Crystal & Case & Theory & Remark & Result \\
\hline
Ta segregant at the O-terminated Ir(111)/SiO$_{2}$(0001) coincidence interface (SiO$_{2}$ as α-quartz) & substitutional solute on the Ir sublattice at 0.2 Å from the interfacial plane, 0.83 nm² per solute, 13:4 supercell matching, rotation 13.9°, in-plane strain in SiO$_{2}$ of -0.4% and -0.4% & r²SCAN & not checked against measurements; an idealized interface, with no sites tried inside the SiO2; the partner has distorted; may depend strongly on the coverage & impurity segregation energy with respect to the substitutional position in bulk Ir (negative = attractive) -1.37 eV \\
W at the Ir(111)/N-terminated wurtzite AlN(000$\bar{1}$) coincidence interface & 1 solute per 0.77 nm², 4:3 surface unit cell match, twist angle 30°, AlN strain 1% and 1% & RPBE & not checked against measurements; an idealized interface, with no sites tried inside the AlN & segregation energy at the preferred site with respect to the substitutional position in bulk Ir (negative = exothermic) -0.10 eV \\
copper at the coherent Ir(111)//Ru(0001) interphase boundary & replacing iridium 1.1 Å away from the interface, one solute atom every 0.77 nm², ruthenium strained 0.5% and 0.5% to fit a 1:1 ratio of surface cells at 0° rotation & r²SCAN & not checked against measurements; an idealized interface, with no sites tried inside the Ru & impurity segregation energy with respect to the substitutional position in bulk Ir (negative = attractive) 0.28 eV \\
Mg at the Ir(111)/TiN(111) coincidence interface with N-terminated TiN & 1 solute per 1.02 nm², 16:13 surface unit cell match, twist angle 13.9°, TiN strain 0.8% and 0.8% & r²SCAN & not checked against measurements; an idealized interface, with no sites tried inside the TiN & segregation energy at the preferred site with respect to the substitutional position in bulk Ir (negative = exothermic) -1.44 eV \\
Co-doped Ir Σ5 (210)[001] symmetric tilt grain boundary (fcc) & solute swapped for an Ir atom 1.2 Å from the plane of the boundary, one per 0.83 nm² of boundary area & r²SCAN & this method missed its lab check & impurity segregation energy with respect to the substitutional position in bulk Ir (negative = attractive) -0.21 eV \\